{"compound": "ZrSn(BO3)2", "space_group": "#148", "method": "HSE06", "calculated VBM–CBM gap [eV]": 4.6}
{"compound": "Ge3AsP2", "space_group": "#12", "method": "HSE06", "calculated VBM–CBM gap [eV]": 0.9}